Simulation summary

With r²SCAN+SOC, we obtain for the RuRh2(001) surface (I4/mmm, No. 139) (11.3 Å thick) a density of states within about 0.2 eV of the Fermi level of 1.104 states/eV per atom. With PBEsol, we obtain for the ZrAuCu(100) surface (I4mm, No. 107) (3.4 Å thick) (remark: doubtful) a density of states within about 0.2 eV of the Fermi level of 0.498 states/eV per atom. Calculations on ScRhSi3 (Cmmm) with HSE06 yield a density of states within about 0.2 eV of the Fermi level of 0.292 states/eV per atom. Calculations on the HfZrAg2(110) surface (P4mm, No. 99) (4.8 Å thick) with r2SCAN yield a density of states within about 0.2 eV of the Fermi level of 1.098 states/eV per atom. Calculations on Ti6Ga2C (Fm-3m) with AM05 yield a density of states within about 0.2 eV of the Fermi level of 1.321 states/eV per atom, a spin polarisation near the Fermi level of -16.54 % and a largest spin moment on one atom of 0.247 μB. Calculations on the InAuNiSn(010) surface (C2/m, No. 12) (6.2 Å thick) with PBEsol yield a density of states within about 0.2 eV of the Fermi level of 0.526 states/eV per atom. With r2SCAN, we obtain for the HfTi3P2(100) surface (I4mm, No. 107) (5.4 Å thick) a density of states within about 0.2 eV of the Fermi level of 1.296 states/eV per atom. Calculations on the CaMnAsH(100) surface (P4/nmm, No. 129) (7.6 Å thick) with r2SCAN yield a density of states within about 0.2 eV of the Fermi level of 0.255 states/eV per atom, a spin polarisation near the Fermi level of -15.88 % and a largest spin moment on one atom of 4.232 μB.